DFT results

compound  space group  theory  result
Ba<sub>2</sub>NiAlN<sub>3</sub>  Pca2<sub>1</sub>  r²SCAN+rVV10  ρ 5.42 g/cm^3; formation energy ΔE<sub>cp</sub> relative to the most competing phases 56 meV atom⁻¹; cohesive energy E<sub>c</sub> 4.84 eV per atom
Y<sub>2</sub>Sc<sub>2</sub>ZrP<sub>3</sub>  P2<sub>1</sub>/m  r²SCAN+rVV10  ρ 4.52 g/cm^3; cohesive energy E<sub>c</sub> 5.53 eV per atom; electronic density of states at the Fermi level N(E<sub>F</sub>) 0.369 per eV per atom
LaHf<sub>4</sub>Mo<sub>2</sub>  Pm  r²SCAN  ρ 10.83 g/cm^3; formation energy ΔE<sub>cp</sub> relative to the most competing phases 72 meV atom⁻¹; cohesive energy E<sub>c</sub> 5.81 eV per atom; electronic density of states at the Fermi level N(E<sub>F</sub>) 0.67 per eV per atom
CrSb<sub>2</sub>O<sub>4</sub>  P4<sub>2</sub>/mbc  r²SCAN  ρ 6.07 g/cm^3; formation energy ΔE<sub>cp</sub> relative to the most competing phases 113 meV atom⁻¹; cohesive energy E<sub>c</sub> 4.44 eV per atom; electronic density of states at the Fermi level N(E<sub>F</sub>) 0.16 per eV per atom
Cu<sub>2</sub>ZrO<sub>3</sub>  P1  r²SCAN  ρ 5.53 g/cm^3; formation energy ΔE<sub>cp</sub> relative to the most competing phases 60 meV atom⁻¹; cohesive energy E<sub>c</sub> 5.73 eV per atom
Sr<sub>2</sub>GeO<sub>3</sub>  Pbcn  r²SCAN  ρ 4.89 g/cm^3; formation energy ΔE<sub>cp</sub> relative to the most competing phases 31 meV atom⁻¹; cohesive energy E<sub>c</sub> 5.23 eV per atom
MgHg<sub>2</sub>As<sub>2</sub>  P4<sub>2</sub>/nmc  r²SCAN+rVV10  ρ 7.40 g/cm^3; cohesive energy E<sub>c</sub> 2.00 eV per atom; electronic density of states at the Fermi level N(E<sub>F</sub>) 0.01 per eV per atom
AuAlWO<sub>6</sub>  P222  r²SCAN  ρ 8.33 g/cm^3; formation energy ΔE<sub>cp</sub> relative to the most competing phases 68 meV atom⁻¹; cohesive energy E<sub>c</sub> 5.48 eV per atom